DFT results

Formula	System	Theory	Remark	Result
α-Al2O3(0001), hydroxylated, 15.3 bridging OH groups/nm²	reaction O-H* + RuCp2 → O-Ru(C5H5)* + CpH (first ligand exchange), 1.37 nm² simulation cell	RPBE//r2SCAN+rVV10	r2SCAN+rVV10 missed its lab check on barriers; a lower path may exist	activation barrier (from the adsorbed state) 3.89 eV; transition-state energy (relative to the separated reactants) 4.15 eV; reverse barrier (from the adsorbed products) 0.22 eV
non-crystalline Si3N4 with 4.3 surface NH2 and 4.3 surface NH per square nanometer	reaction Co(CO)3(NO) → Co(CO)2(NO)* + CO, 1.16 nm² periodic slab model	HSE06-D3(BJ)//r2SCAN+rVV10	r2SCAN+rVV10 missed its lab check on barriers; its edge-sharing tetrahedra may be unusually reactive; its electronic state is in doubt; one patch of a glass that a learned potential made; the adsorbed and transition states count from slightly different forms of the surface; the slab has a lower form	activation barrier (from the adsorbed state) 0.99 eV
amorphous SiO2 with 4.1 OH per nm²	reaction O-H* + O-Hf(NEtMe)3* → (O)2Hf(NEtMe)2* + HNEtMe (later ligand exchange; following O-H* + Hf(NEtMe)4 → O-Hf(NEtMe)3* + HNEtMe; the grafted Hf is bonded to one O of the surface), 1.45 nm² cell	r2SCAN+rVV10	this method missed its lab check on barriers; may be largely strain; one patch of a glass that a learned potential made	activation barrier 0.16 eV; reverse barrier (from the adsorbed products) 0.83 eV; overall barrier (largest rise from any state to a later one, desorption included) 0.62 eV
Si(100)-(2×1), with one H on each dimer atom	etch step (*Si)2(*SiH)SiH + HBr(g) → (*Si)2SiHBr + *SiH2 (HBr breaking the Si-Si dimer bond), 1.18 nm² cell	RPBE//r2SCAN+rVV10	r2SCAN+rVV10 missed its lab check on barriers	activation barrier (from the adsorbed state) 1.35 eV; transition-state energy (relative to the separated reactants) 1.43 eV; reverse barrier 1.86 eV; overall barrier (largest rise from any state to a later one) 1.43 eV
amorphous carbon-doped silicon oxide (SiCOH) with a methyl/Si molar ratio of one third (represented by Si30C10O55H30)	reaction Si-O + H2 → Si-H + H-O of one molecule with one Si-O bond, bond with the minimum transition-state energy among those sampled	rev-vdW-DF2 on r2SCAN+rVV10 geometries	barely checked against measurements; the glass is a bond-switching model; probably about 0.2 eV too low, to judge by coupled cluster on molecules	activation barrier (from the molecule's lowest state beside the bond) 2.19 eV
exposed (100) plane of delta-phase ZnCl2	ligand transfer Cl* + H(Me2amd) → Me2amd* + HCl (Me2amd = N,N'-dimethylacetamidinate), which hands Me2amd to a top Zn atom (originally bonded to 4 Cl), in-plane supercell area: 1.82 nm2	rev-vdW-DF2//r2SCAN+rVV10	r2SCAN+rVV10 missed its lab check on barriers; a lower path may exist; no saddle was found; other bonds change too; the product has a lower form	activation barrier (from the adsorbed state) 2.51 eV
4H-SiC(0001), with one OH on each top Si atom	etch step (*C)3Si(OH) + HF(g) + H2O(g) → (*C)3SiF + H2O(g) + H2O(g) (HF replacing OH, with H2O as the proton's relay), 0.98 nm² cell	r2SCAN+rVV10	this method missed its lab check on barriers; on the hexagonally stacked one of this polytype's two terraces	activation barrier (from the adsorbed state) 1.53 eV; transition-state energy (relative to the separated reactants) 0.45 eV; reverse barrier (from the adsorbed products) 1.72 eV
otherwise H-passivated Si(001)-2×1 surface with non-rebonded SB steps	reaction Cl* + H* → HCl(g) (recombinative desorption) at two neighbouring atoms of a step's edge (Ge-Cl and Ge-H), 4.73 nm² simulation cell	RPBE//r2SCAN+rVV10	r2SCAN+rVV10 missed its lab check on barriers; a spin crossing wasn't calculated; a state with two lone dangling bonds may have a lower, spin-polarized form; the saddle may be that of another motion	activation barrier 1.96 eV; reverse barrier (from the adsorbed products) 0.11 eV
Ir(111) surface, no adsorbates or surface termination groups	reaction W(CO)5* → W(CO)4* + CO* (further dissociation; following W(CO)6 → W(CO)5* + CO*; the grafted W is bonded to three Ir of the surface), 1.02 nm² simulation cell	r2SCAN+rVV10	not checked against measurements; no saddle was found	activation barrier (from the start of the path) 0.00 eV
a-MoO3 with 4.1 OH/nm² (Mo native oxide model)	reaction C2H5O* → C2H4 + OH* at a full inhibitor layer of ethanol (bound by EtOH + OH* → C2H5O* + H2O; 3.4 per nm²), 1.46 nm² periodic slab model	ωB97M-V//r2SCAN+rVV10	r2SCAN+rVV10 missed its lab check on layers' densities and losses; from a constrained structure, not a true saddle; one patch of a glass that a learned potential made	activation barrier 1.83 eV
dimerized Ge(100)-(2×1) surface saturated with one H atom per dimer atom	reaction Ge-H* + Ge2H6 → Ge-GeH3* + GeH4, 1.28 nm² periodic slab model	ωB97M-V//r2SCAN+rVV10	r2SCAN+rVV10 missed its lab check on barriers; a lower path may exist	activation barrier (from the adsorbed state) 2.78 eV; transition-state energy (relative to the separated reactants) 2.27 eV
Cu2O(100) with 5.6×10¹⁴ cm⁻² bridging OH (copper native oxide model)	reaction H2 → H* + H*, 1.43 nm² periodic slab model	optB88-vdW//r2SCAN+rVV10	r2SCAN+rVV10 missed its lab check on barriers; a higher saddle may lie on the way; a lower path may exist	activation barrier (from the adsorbed state) 1.49 eV; transition-state energy (relative to the separated reactants) 1.40 eV
amorphous TiO2 film surface with an areal OH density of 4.1/nm²	reaction O-H* + HfCp(OMe)3 → O-Hf(C5H5)(OMe)2* + MeOH (HfCp(OMe)3 = (cyclopentadienyl)trimethoxohafnium), 1.46 nm² periodic slab model	HSE06-D3(BJ)//r2SCAN+rVV10	r2SCAN+rVV10 missed its lab check on barriers; one patch of a glass that a learned potential made	activation barrier (from the adsorbed state) 0.43 eV; transition-state energy (relative to the separated reactants) -1.82 eV
adsorbate-free wurtzite ZnO(10-10)	ligand transfer O* + MoF6 → O-MoF5* + F*, which hands F to a top Zn atom (originally bonded to 3 O), in-plane supercell area: 1.34 nm2	rev-vdW-DF2//r2SCAN+rVV10	not checked against measurements; a higher saddle may lie on the way; the saddle may be that of another motion	activation barrier (from the adsorbed state) 0.24 eV; transition-state energy (relative to the separated reactants) -1.51 eV; reverse barrier 0.12 eV
TiC(100) (clean surface)	reaction MoCl5 → MoCl4* + Cl*, 1.21 nm² periodic slab model	RPBE//r2SCAN+rVV10	r2SCAN+rVV10 missed its lab check on barriers	activation barrier (from the adsorbed state) 0.96 eV; transition-state energy (relative to the separated reactants) -1.11 eV
TiN(111) with θ(O) = 1 at the next N sites and θ(H) = 1/3 on top of the O	reaction O-H* + MoCp2H2 → O-MoH2(C5H5)* + CpH (MoCp2H2 = bis(cyclopentadienyl)dihydridomolybdenum), 0.93 nm² periodic slab model	RPBE//r2SCAN+rVV10	r2SCAN+rVV10 missed its lab check on barriers; a higher saddle may lie on the way; a lower path may exist	activation barrier (from the adsorbed state) 2.81 eV; transition-state energy (relative to the separated reactants) 2.86 eV
bare (110) face of molybdenum	reaction [C6H17N2Si]* + Mo(PhEt)2 → [C6H17N2Si]Mo(PhEt)* + PhEt (Mo(PhEt)2 = bis(ethylbenzene)molybdenum) at a full inhibitor layer of bis(dimethylamino)dimethylsilane (bound by SiMe2(NMe2)2 → SiC6H17N2* + ½ H2; 2.0 per nm²), 1.54 nm² periodic slab model	rev-vdW-DF2//r2SCAN+rVV10	not checked against measurements; an unconfirmed saddle	activation barrier (from the adsorbed state) 2.56 eV
GaAs(001)-β2(2×4), clean	reaction GaCl3(g) → GaCl2* + Cl* (dissociative adsorption; GaCl2 goes to the Ga atom and Cl to the As atom) at a threefold atom at the trench's edge and the dimer atom that it bears (bare Ga and bare As), 2.55 nm² simulation cell	HSE06-D3(BJ)//r2SCAN+rVV10	r2SCAN+rVV10 missed its lab check on barriers; one fragment hasn't reached its own site	activation barrier (from the adsorbed state) 1.87 eV; transition-state energy (relative to the separated reactants) 0.01 eV
clean tetragonal SrTiO3(001) with TiO2 as the outermost layer	etch step Cl2(g) → Cl (on 1 O and 1 Ti) + Cl (on 1 Ti) (Cl2 breaking its Cl-Cl bond), in-plane supercell area: 1.21 nm2	r2SCAN+rVV10	not checked against measurements; a lower path may exist	activation barrier (from the adsorbed state) 0.31 eV; transition-state energy (relative to the separated reactants) -0.36 eV; reverse barrier 0.84 eV
Rh(111) surface, no adsorbates or surface termination groups	reaction C5H5* + H* → CpH (ligand's removal by adsorbed hydrogen; following CpH → C5H5* + H*), 0.99 nm² simulation cell	rev-vdW-DF2//r2SCAN+rVV10	not checked against measurements; its electronic state is in doubt; r2SCAN+rVV10's magnetism here may be an artefact	activation barrier 0.90 eV; reverse barrier (from the adsorbed products) 0.23 eV; overall barrier (largest rise from any state to a later one, desorption included) 2.89 eV
GaN(0001), with three Cl for every four top Ga atoms	etch step *GaCl + HCl(g) → *GaCl-Cl + H (on 1 N) (HCl splitting its H-Cl bond), initial N site coordination: 4 Ga at 1.93/1.94/1.95/1.98 Å, A_cell = 1.05 nm²	r2SCAN+rVV10	not checked against measurements; a higher saddle may lie on the way; a lower path may exist; the polar slab has an unscreened field; the saddle covers only a later part of the step	activation barrier (from the adsorbed state) 2.03 eV; transition-state energy (relative to the separated reactants) 1.83 eV; overall barrier (largest rise from any state to a later one) 2.03 eV
amorphous HfO2 film surface with an areal OH density of 6.7/nm²	reaction O-H* + RuCp2 → O-Ru(C5H5)* + CpH (RuCp2 = bis(cyclopentadienyl)ruthenium), 1.19 nm² periodic slab model	rev-vdW-DF2//r2SCAN+rVV10	r2SCAN+rVV10 missed its lab check on barriers; one patch of a glass that a learned potential made	activation barrier (from the adsorbed state) 2.01 eV; transition-state energy (relative to the separated reactants) 1.12 eV
Ru(0001) surface, no adsorbates or surface termination groups	reaction RuCp2 → C10H9Ru* + H* (dissociative adsorption), 1.01 nm² simulation cell	r2SCAN+rVV10	this method missed its lab check on barriers	activation barrier (from the adsorbed state) 0.21 eV; transition-state energy (relative to the separated reactants) -1.10 eV; reverse barrier 0.87 eV; overall barrier (largest rise from any state to a later one) 0.21 eV
clean C54-TiSi2(001)	reaction HfCp2Me2 → Hf(C5H5)2Me* + Me* (with further changes of bonds; HfCp2Me2 = bis(cyclopentadienyl)dimethylhafnium), 1.57 nm² periodic slab model	rev-vdW-DF2//r2SCAN+rVV10	r2SCAN+rVV10 missed its lab check on barriers; a lower path may exist; a lower, reacted state exists; the slab has a lower form	activation barrier (from the adsorbed state) 0.59 eV